{"formula": "Cu5BaS4", "sg": "Cm", "xc": "DFT (r2SCAN)", "density [g cm⁻³]": 5.11, "decomposition energy (negative if stable) [meV per atom]": 46, "E_coh [eV atom⁻¹]": 3.99, "D(E_F) [per eV per atom]": 0.41}
{"formula": "Ti2LaNaO6", "sg": "Pmc21", "xc": "DFT (r2SCAN)", "density [g cm⁻³]": 5.06, "decomposition energy (negative if stable) [meV per atom]": -23, "E_coh [eV atom⁻¹]": 6.48}
{"formula": "Pd3Sr2Ba", "sg": "Cmcm", "xc": "r²SCAN+rVV10", "density [g cm⁻³]": 6.32, "E_coh [eV atom⁻¹]": 3.81, "D(E_F) [per eV per atom]": 0.161}
{"formula": "HgBeGeS4", "sg": "I-4", "xc": "DFT (r2SCAN)", "density [g cm⁻³]": 4.63, "decomposition energy (negative if stable) [meV per atom]": 27, "E_coh [eV atom⁻¹]": 3.41}
{"formula": "CoSc3C4", "sg": "Immm", "xc": "DFT (r2SCAN)", "density [g cm⁻³]": 4.55, "decomposition energy (negative if stable) [meV per atom]": -50, "E_coh [eV atom⁻¹]": 6.44, "D(E_F) [per eV per atom]": 0.35}
{"formula": "TlScO2", "sg": "R-3m", "xc": "DFT (r2SCAN)", "density [g cm⁻³]": 8.01, "decomposition energy (negative if stable) [meV per atom]": 106, "E_coh [eV atom⁻¹]": 5.50}
{"formula": "SrN2", "sg": "I4/mmm", "xc": "r²SCAN+rVV10", "density [g cm⁻³]": 4.21, "decomposition energy (negative if stable) [meV per atom]": -203, "E_coh [eV atom⁻¹]": 4.58, "D(E_F) [per eV per atom]": 0.06}
{"formula": "Ho2NiBi2", "sg": "P-4m2", "xc": "DFT (r2SCAN)", "density [g cm⁻³]": 10.40, "decomposition energy (negative if stable) [meV per atom]": 38, "D(E_F) [per eV per atom]": 0.13}
{"formula": "Ruddlesden-Popper SnSr2O4", "sg": "I4/mmm", "xc": "DFT (r2SCAN)", "density [g cm⁻³]": 5.72, "E_coh [eV atom⁻¹]": 5.24}
{"formula": "cubic perovskite CaTlF3", "xc": "DFT (r2SCAN)", "density [g cm⁻³]": 5.71, "decomposition energy (negative if stable) [meV per atom]": 43, "E_coh [eV atom⁻¹]": 4.62}
{"formula": "NdNi2Sn2", "sg": "I4/mmm", "xc": "DFT (r2SCAN)", "density [g cm⁻³]": 8.19, "decomposition energy (negative if stable) [meV per atom]": 49, "D(E_F) [per eV per atom]": 0.66}
{"formula": "PtCaSr", "sg": "F-43m", "xc": "r²SCAN+rVV10", "density [g cm⁻³]": 5.95, "decomposition energy (negative if stable) [meV per atom]": 47, "E_coh [eV atom⁻¹]": 4.12, "D(E_F) [per eV per atom]": 0.16}
{"formula": "TlBF6", "sg": "P21/c", "xc": "r²SCAN+rVV10", "density [g cm⁻³]": 5.54, "decomposition energy (negative if stable) [meV per atom]": -1, "E_coh [eV atom⁻¹]": 4.29}
{"formula": "AlCsPo2", "sg": "I4/mcm", "xc": "r²SCAN+rVV10", "density [g cm⁻³]": 6.16, "decomposition energy (negative if stable) [meV per atom]": 12, "E_coh [eV atom⁻¹]": 3.10}
{"formula": "RhGaF6", "sg": "R-3", "xc": "DFT (r2SCAN)", "density [g cm⁻³]": 5.13, "decomposition energy (negative if stable) [meV per atom]": 25, "E_coh [eV atom⁻¹]": 4.03}
{"formula": "Cu4ThY2", "sg": "Imm2", "xc": "DFT (r2SCAN)", "density [g cm⁻³]": 7.63, "decomposition energy (negative if stable) [meV per atom]": 25, "E_coh [eV atom⁻¹]": 4.44, "D(E_F) [per eV per atom]": 0.70}